DFT results

compound  case  functional  remark  solution energy (taking up hexagonal La2O3 and H2O and giving off rutile TiO2) [eV per La]  unsigned change in vacuum-level step relative to the undoped film [eV]
6-cation-layer unsupported (101) slab of anatase TiO₂ (space group I41/amd)  2×1 cell, bare, doped with 1 La for Ti and 1 interstitial H per 39 Å² cell, dopants in the middle layers  r²SCAN on r²SCAN+rVV10 geometries  not checked against measurements  1.380  0.12